{"compound": "Al₄Ni₃Pt", "space_group": "P4/mmm", "system": "-3% [110] uniaxial strain", "method": "DFT-PBEsol", "lattice constant a [Å]": 2.834, "lattice constant c [Å]": 12.23, "density [g/cm³]": 8.097, "mean distance to the nearest neighbour [Å]": 2.484, "shortest distance from Al to its first shell of neighbours [Å]": 2.459, "longest distance from Al to its first shell of neighbours [Å]": 2.913}
{"compound": "tetragonal SrZrO3", "space_group": "I4/mcm", "system": "+2.4% biaxial strain in the (001) plane", "method": "DFT-PBEsol", "strain normal to the (001) plane [%]": -1.142}